At the r2SCAN level, Ti₅Ir₄In in P4/mmm shows a net magnetic moment of 0.0 μB/atom.